alpha-silicon nitride, substitutional Ca impurity at the Si site, substitutional on Wyckoff letter c (multiplicity 6), nitrogen coordination number 4, mean neighbour distance 1.74 Å
functional: HSE06
remark: a charge may not be stable
PL FWHM (300 K, electron capture, initial charge -1): 0.73 eV